Simulation summary

According to r²SCAN, a Ga atom (bonded to 4 O; 3.12 Å from the defect) at an O vacancy holding two H (charge 0; as two H on metals; the missing O was bonded to 1 In, 1 Ga and 1 Zn; nearest metals Ga at 1.9 Å, Zn at 2.3 Å, In at 2.5 Å, Ga at 2.8 Å and Ga at 3.1 Å) in amorphous InGaZnO<sub>4</sub> (remark: not checked against measurements; a learned potential made the glass; includes a lasting rearrangement of the glass; with the core hole its sign may differ) has a Ga 1s binding energy shift in the initial-state approximation, relative to the Ga mean in the pristine film of 0.27 eV and an initial-state chemical shift of the Ga 1s XPS binding energy from the same atom's defect-free value of 0.18 eV.